Task: estimate the r2SCAN result for Ru10Nb5TiB4 (P4/m).
Answer: plasma frequency 2.75 eV, rms Fermi velocity 3.98 ×10⁵ m/s, resistivity times mean free path 28.3 ×10⁻¹⁶ Ω m², lowest plasma frequency 1.40 eV, highest plasma frequency 4.34 eV and resistivity times mean free path along best axis 12.7 ×10⁻¹⁶ Ω m²

Task: estimate the r2SCAN result for GaCuRhMg (Pmmm).
Answer: plasma frequency 6.30 eV, rms Fermi velocity 6.70 ×10⁵ m/s, resistivity times mean free path 9.28 ×10⁻¹⁶ Ω m², lowest plasma frequency 5.02 eV, highest plasma frequency 7.10 eV and resistivity times mean free path along best axis 7.45 ×10⁻¹⁶ Ω m²